Computed values

a Si dangling bond (backed by two O and one Si) near the interface of SiO2 on Si(110), 1.4 Å into the amorphous SiO2 from interface 1, total charge -1, reaction: Si-H → bare Si + H in a nearby bond
functional: HSE06 hybrid DFT
remark: one path at one site in one model; the bonds that change differ from those named; this method missed its lab check
energy of the transition state relative to the neutral passivated site alone and an electron at the conduction edge of Si: 3.47 eV